Ru (space group P63/mmc), pair of substitutional tungsten (replacing ruthenium) and interstitial oxygen atoms, 96-site supercell, pair distance 1.90 Å, no shared host neighbors, O coordinated to 3 Ru
functional: r²SCAN
change in the relaxation volume on pairing: 0.2 Å³
largest displacement of a host atom: 0.23 Å
Bader charge of W: 1.14 e
shortest W-Ru distance: 2.46 Å
displacement of W off the lattice site: 0.38 Å
Bader charge of O: -1.04 e